First-principles data

Pb₃Se₂Sn₂Te₃ (R3m), -1.6% uniaxial strain along [1-100] | HSE | computed direct gap Eg,dir: 0.578 eV
AsMnSe₄ (P-1) | r2SCAN+rVV10 | net magnetization: 0.40 μ_B/atom